With r2SCAN with semicore states, we obtain for an O atom (bonded to 2 In and 2 Zn at 1.97 to 2.23 Å) in amorphous InGaZnO4 of low density (5.24 g/cm³) (defect-free, quenched sample 4) (remark: such values missed their lab check; a learned potential made the glass) a ¹⁷O C_Q of -2.02 MHz.